Simulation summary

Calculations on N6VW5 (#156) with HISS+SOC yield a density of states within about 0.4 eV of the Fermi energy of 0.498 states/eV per atom.
Calculations on Cu3IrZn8 (Pm-3m) with DFT (PBEsol) yield a density of states within about 0.4 eV of the Fermi energy of 0.366 states/eV per atom.
With TM, we obtain for Mo2V3W6 (#12) a density of states within about 0.4 eV of the Fermi energy of 0.516 states/eV per atom.
With r²SCAN+D3(BJ), we obtain for Pt5S3Se6Te (P3m1) (+1.5% biaxial strain in the (0001) plane) a density of states within about 0.4 eV of the Fermi energy of 0.250 states/eV per atom, a strain energy E_s of 5.091 meV/atom and a direction-averaged in-plane stress σ_ip (positive for tension) of 2.620 GPa.
Calculations on C2GaW3 (#194) ((0001) in-plane biaxial strain of -1.6%) with DFT-LDA yield a density of states within about 0.4 eV of the Fermi energy of 0.624 states/eV per atom.
Calculations on FeCdGa5 (Ama2) (on the lattice of FeAl5Cd) with DFT (PBEsol) yield a density of states within about 0.4 eV of the Fermi energy of 0.396 states/eV per atom.
With DFT-LDA, we obtain for Cu3Fe2Ge (#194) a density of states within about 0.4 eV of the Fermi energy of 0.660 states/eV per atom, a spin polarisation in the vicinity of the Fermi level of -50.36 % and a highest spin moment of any atom of 2.586 μB.
Calculations on CdSb2 (#205) with HSE06 hybrid DFT yield a density of states within about 0.4 eV of the Fermi energy of 0.537 states/eV per atom.